PBEsol gives bismuth impurity at the CSL Σ3 (111)[1-10] symmetric tilt boundary in face-centred cubic copper (solute coverage of one atom per 0.66 nm²) (remark: only its sign in r2SCAN was checked against measurements) a Rice-Wang embrittlement energy per solute atom, signed negative for embrittlers and positive for cohesion enhancers, solute at its lowest-energy site on either fracture surface of -2.65 eV.
RPBE predicts that copper at the sigma-3 (110) CSL twist boundary of body-centred cubic Mo (solute coverage of one atom per 0.84 nm²) (remark: only its sign in r2SCAN was checked against measurements) has a Rice-Wang embrittlement energy per solute atom, signed negative for embrittlers and positive for cohesion enhancers, solute at its lowest-energy site on either fracture surface of -0.61 eV.